otherwise uncovered (10-10) surface of AlN, reaction Ga(CH3)3(g) + NH2* → NH(Ga(CH3)2)* + CH4(g) (exchange with a surface group; the two bonds swap partners) at a surface Al atom, a neighbouring N bears H, 1.23 nm² cell by transition-state theory on ωB97M-V//r2SCAN+rVV10 (remark: not checked against measurements; other bonds change too; the reference surface relaxed to a lower form; the surface rearranged as it relaxed) -> log10 of the rate in s⁻¹ per unoccupied site for gas-phase reactant at 1 Torr crossing the barrier at 1100 °C 3.6, log10 of the rate in s⁻¹ per unoccupied site for gas-phase reactant at 1 Torr crossing the barrier at 1350 °C 3.1, log10 of the rate in s⁻¹ per unoccupied site for gas-phase reactant at 1 Torr crossing the barrier at 1600 °C 2.7
Cl-terminated Si0.5Ge0.5(100)-(2×1) with one Cl per dimer atom, etch step H(g) → H (on the site's neighbour Ge), with the surface's Si-Ge parted (the first reaction of H• near the Si-Ge back bond of (*Ge)2SiCl2; once the site has reacted with 1 Cl2), near the site: one Ge that starts bonded to Si at 2.37, Si at 2.39, Si at 2.42 and Ge at 2.47 Å, 1.22 nm² cell by transition-state theory on HSE06-D3(BJ)//r2SCAN+rVV10 with a ωB97M-V cluster correction (remark: r2SCAN+rVV10 missed its lab check on barriers; another bond may react more easily; includes the strain of a crowded layer; one random arrangement of the alloy; semilocal DFT tends to lower or remove radicals' barriers; the saddle may be that of another motion) -> log10 of the forward rate per vacant site (s⁻¹) from the gas at a reactant partial pressure of 1 Torr and 25 °C 2.8, log10 of the forward rate per vacant site (s⁻¹) from the gas at a reactant partial pressure of 1 Torr and 250 °C 3.8, log10 of the forward rate per vacant site (s⁻¹) from the gas at a reactant partial pressure of 1 Torr and 600 °C 4.4
amorphous SiO2 with 1.4 free OH per nm², etch step (*O)SiF3 + H2O(g) → *OH + SiF3(OH)(g) (H2O breaking the last Si-O back bond; once the site has reacted with 2 HF), at the Si that starts bonded to F at 1.56, F at 1.57, F at 1.58 and O at 1.59 Å, whose 1.59 Å bond breaks, 1.45 nm² cell by transition-state theory on HSE06-D3(BJ)//r2SCAN+rVV10 (remark: r2SCAN+rVV10 missed its lab check on barriers; a higher saddle may lie on the way; one patch of a glass that a learned potential made; one site of one small amorphous model; the surface is metastable, as it has a lower form) -> log10 of the forward rate per vacant site (s⁻¹) from the gas at a reactant partial pressure of 1 Torr and 25 °C -6.7, log10 of the forward rate per vacant site (s⁻¹) from the gas at a reactant partial pressure of 1 Torr and 250 °C -3.2, log10 of the forward rate per vacant site (s⁻¹) from the gas at a reactant partial pressure of 1 Torr and 600 °C -1.2, log10(k/s⁻¹) for barrier crossing from the adsorbed state at 25 °C -2.6, log10(k/s⁻¹) for barrier crossing from the adsorbed state at 250 °C 4.0, log10(k/s⁻¹) for barrier crossing from the adsorbed state at 600 °C 7.5
otherwise adsorbate-free β2(2×4) InAs(001), reaction PH3(g) + Cl* → PH2* + HCl(g) (exchange with a surface group; the molecule's H atom bonds to the surface group's Cl atom, and the rest of the molecule stays on the surface) at a surface In atom at the trench's edge, a neighbouring As bears H, 2.96 nm² cell by transition-state theory on HSE06-D3(BJ)//r2SCAN+rVV10 (remark: not checked against measurements; the products lie above the transition state; the saddle may be that of another motion) -> log10 of the rate in s⁻¹ per unoccupied site for gas-phase reactant at 1 Torr crossing the barrier at 400 °C -0.1, log10 of the rate in s⁻¹ per unoccupied site for gas-phase reactant at 1 Torr crossing the barrier at 550 °C 0.5, log10 of the rate in s⁻¹ per unoccupied site for gas-phase reactant at 1 Torr crossing the barrier at 700 °C 1.0, log10(k/s⁻¹) from the adsorbed state at 400 °C 3.5, log10(k/s⁻¹) from the adsorbed state at 550 °C 5.2, log10(k/s⁻¹) from the adsorbed state at 700 °C 6.4
unpassivated, adsorbate-free Ge(001) surface, 2×1, reaction Si3H8(g) → SiH(SiH3)2* + H* (dissociative adsorption; SiH(SiH3)2 goes to the Sn atom and H to the Ge atom) at neighbouring atoms of two dimers in one row (bare Ge and bare Sn), 2.56 nm² cell by transition-state theory on HSE06-D3(BJ)//r2SCAN+rVV10 (remark: r2SCAN+rVV10 missed its lab check on barriers; a state with two lone dangling bonds may have a lower, spin-polarized form) -> log10 of the rate in s⁻¹ per unoccupied site for gas-phase reactant at 1 Torr crossing the barrier at 300 °C 1.7, log10 of the rate in s⁻¹ per unoccupied site for gas-phase reactant at 1 Torr crossing the barrier at 400 °C 1.6, log10 of the rate in s⁻¹ per unoccupied site for gas-phase reactant at 1 Torr crossing the barrier at 500 °C 1.5, log10(k/s⁻¹) from the adsorbed state at 300 °C 5.3, log10(k/s⁻¹) from the adsorbed state at 400 °C 6.5, log10(k/s⁻¹) from the adsorbed state at 500 °C 7.3
Ge(111), with one H on each top Ge atom, etch step (*Ge)GeH(OH)2 + H2O(g) → *GeH + GeH(OH)3(g) (H2O breaking the last Ge-Ge back bond), 1.25 nm² cell by transition-state theory on RPBE//r2SCAN+rVV10 (remark: r2SCAN+rVV10 missed its lab check on barriers) -> log10 of the forward rate per vacant site (s⁻¹) from the gas at a reactant partial pressure of 1 Torr and 25 °C -21.3, log10 of the forward rate per vacant site (s⁻¹) from the gas at a reactant partial pressure of 1 Torr and 250 °C -11.1, log10 of the forward rate per vacant site (s⁻¹) from the gas at a reactant partial pressure of 1 Torr and 600 °C -5.6
otherwise H-covered Si(001)-2×1 with rebonded SB steps, reaction C2H4(g) → C2H4* (addition to dangling bonds; one C atom bonds to each site) at the two atoms of the upper terrace's last dimer (bare Si and bare Si), 4.73 nm² cell by transition-state theory on rev-vdW-DF2//r2SCAN+rVV10 (remark: r2SCAN+rVV10 missed its lab check on barriers) -> log10 of the rate in s⁻¹ per unoccupied site for gas-phase reactant at 1 Torr crossing the barrier at 400 °C 4.5, log10 of the rate in s⁻¹ per unoccupied site for gas-phase reactant at 1 Torr crossing the barrier at 600 °C 3.9, log10 of the rate in s⁻¹ per unoccupied site for gas-phase reactant at 1 Torr crossing the barrier at 800 °C 3.6, log10 of the rate in s⁻¹ per unoccupied site for gas-phase reactant at 1 Torr crossing the barrier at 1000 °C 3.4
hydroxylated β-Ga2O3(010), with 5.8 terminal OH and 5.8 bridging OH per nm², reaction O-H* + SiH2Cl2 → O-SiH2Cl* + HCl (first ligand exchange), 1.37 nm² cell by transition-state theory on RPBE//r2SCAN+rVV10 (remark: r2SCAN+rVV10 missed its lab check on barriers; a higher saddle may lie on the way; a lower path may exist; other bonds change too) -> log10 of the gas-surface reaction rate per available site (s⁻¹) at a reactant partial pressure of 1 Torr and 100 °C -9.7, log10 of the gas-surface reaction rate per available site (s⁻¹) at a reactant partial pressure of 1 Torr and 200 °C -7.5, log10 of the gas-surface reaction rate per available site (s⁻¹) at a reactant partial pressure of 1 Torr and 300 °C -6.0, log10 of the gas-surface reaction rate per available site (s⁻¹) at a reactant partial pressure of 1 Torr and 400 °C -5.0
F/NH-terminated β-Si3N4(0001) (6.0 F/nm², 6.0 NH/nm²), ligand transfer F* + GeCl4 → Cl* + GeFCl3, which hands Cl to a top Si atom (originally bonded to 3 N and 1 F), 1.50 nm² cell by transition-state theory on rev-vdW-DF2//r2SCAN+rVV10 (remark: r2SCAN+rVV10 missed its lab check on barriers) -> base-10 logarithm of the forward rate per unoccupied site in s⁻¹, from the gas at 1 Torr, 150 °C -24.3, base-10 logarithm of the forward rate per unoccupied site in s⁻¹, from the gas at 1 Torr, 250 °C -19.5, base-10 logarithm of the forward rate per unoccupied site in s⁻¹, from the gas at 1 Torr, 350 °C -16.2, log10(k/s⁻¹) from the adsorbed state at 150 °C -16.5, log10(k/s⁻¹) from the adsorbed state at 250 °C -11.1, log10(k/s⁻¹) from the adsorbed state at 350 °C -7.4
otherwise H-covered diamond(110), reaction H(g) + NH2* → NH* + H2(g) (abstraction by a radical) at a surface C atom, a neighbouring C bears H, 1.07 nm² cell by transition-state theory on rev-vdW-DF2//r2SCAN+rVV10 (remark: r2SCAN+rVV10 missed its lab check on barriers) -> log10 of the rate in s⁻¹ per unoccupied site for gas-phase reactant at 1 Torr crossing the barrier at 1100 °C 5.5
hydroxylated monoclinic HfO2(001), with 7.6 bridging OH per nm², reaction O-AlMeCl* + H2O → O-AlCl(OH)* + CH4 (co-reactant's ligand exchange; following O-H* + AlMe2Cl → O-AlMeCl* + CH4; the grafted Al is bonded to two O and one OH of the surface), 1.06 nm² cell by transition-state theory on rev-vdW-DF2//r2SCAN+rVV10 (remark: r2SCAN+rVV10 missed its lab check on barriers; the barrier may be largely the molecule's release from another site) -> log10 of the gas-surface reaction rate per available site (s⁻¹) at a reactant partial pressure of 1 Torr and 200 °C 1.2, log10 of the gas-surface reaction rate per available site (s⁻¹) at a reactant partial pressure of 1 Torr and 300 °C 1.3, log10 of the gas-surface reaction rate per available site (s⁻¹) at a reactant partial pressure of 1 Torr and 400 °C 1.4, log10(k/s⁻¹) from the adsorbed state at 100 °C 0.2, log10(k/s⁻¹) from the adsorbed state at 200 °C 2.8, log10(k/s⁻¹) from the adsorbed state at 300 °C 4.6
clean GaAs(111)B-(2×2) surface, reaction H2O(g) → OH* + H* (dissociative adsorption) at two atoms of one trimer (bare As and bare As), 1.66 nm² cell by transition-state theory on RPBE//r2SCAN+rVV10 (remark: r2SCAN+rVV10 missed its lab check on barriers) -> log10 of the rate in s⁻¹ per unoccupied site for gas-phase reactant at 1 Torr crossing the barrier at 400 °C -14.8, log10 of the rate in s⁻¹ per unoccupied site for gas-phase reactant at 1 Torr crossing the barrier at 550 °C -11.5, log10 of the rate in s⁻¹ per unoccupied site for gas-phase reactant at 1 Torr crossing the barrier at 700 °C -9.2
hydroxylated anatase TiO2(001), with 4.7 terminal OH per nm², reaction (O)2Ti(NMe2)2* + H2O → (O)2Ti(NMe2)(OH)* + HNMe2 (co-reactant's ligand exchange; following O-H* + Ti(NMe2)4 → O-Ti(NMe2)3* + HNMe2 and then O-H* + O-Ti(NMe2)3* → (O)2Ti(NMe2)2* + HNMe2; the grafted Ti is bonded to two O of the surface), 1.28 nm² cell by transition-state theory on rev-vdW-DF2//r2SCAN+rVV10 (remark: r2SCAN+rVV10 missed its lab check on barriers; the starting fragment isn't quite the equation's) -> log10 of the rate in s⁻¹ per unoccupied site for gas-phase reactant at 1 Torr crossing the barrier at 100 °C 2.1, log10 of the rate in s⁻¹ per unoccupied site for gas-phase reactant at 1 Torr crossing the barrier at 200 °C 1.8, log10 of the rate in s⁻¹ per unoccupied site for gas-phase reactant at 1 Torr crossing the barrier at 300 °C 1.6, log10 of the rate in s⁻¹ per unoccupied site for gas-phase reactant at 1 Torr crossing the barrier at 400 °C 1.5
unpassivated, adsorbate-free Ge(001) surface, 2×1, reaction AsH3(g) → AsH2* + H* (dissociative adsorption; AsH2 goes to the Ge atom and H to the P atom) at the two atoms of one dimer (bare Ge and bare P), 2.56 nm² cell by transition-state theory on RPBE//r2SCAN+rVV10 (remark: r2SCAN+rVV10 missed its lab check on barriers) -> log10 of the rate in s⁻¹ per unoccupied site for gas-phase reactant at 1 Torr crossing the barrier at 300 °C -2.4, log10 of the rate in s⁻¹ per unoccupied site for gas-phase reactant at 1 Torr crossing the barrier at 400 °C -1.7, log10 of the rate in s⁻¹ per unoccupied site for gas-phase reactant at 1 Torr crossing the barrier at 500 °C -1.1
bare tetragonal SrTiO3(001), TiO2-ended, etch step PF3(g) → F (on 1 Ti) + PF2 (on 1 O and 1 Ti) (PF3 breaking its P-F bond), 1.21 nm² cell by transition-state theory on r2SCAN+rVV10 (remark: not checked against measurements) -> base-10 logarithm of the forward rate per unoccupied site in s⁻¹, from the gas at 1 Torr, 600 °C 4.1
otherwise uncovered (110) surface of InP, reaction H2(g) + CH3* → H* + CH4(g) (exchange with a surface group; the molecule's H atom bonds to the surface group's C atom, and the rest of the molecule stays on the surface) at a surface In atom, a neighbouring P bears H, 1.47 nm² cell by transition-state theory on ωB97M-V//r2SCAN+rVV10 (remark: not checked against measurements) -> log10 of the rate in s⁻¹ per unoccupied site for gas-phase reactant at 1 Torr crossing the barrier at 400 °C -7.3, log10 of the rate in s⁻¹ per unoccupied site for gas-phase reactant at 1 Torr crossing the barrier at 550 °C -5.4, log10 of the rate in s⁻¹ per unoccupied site for gas-phase reactant at 1 Torr crossing the barrier at 700 °C -4.0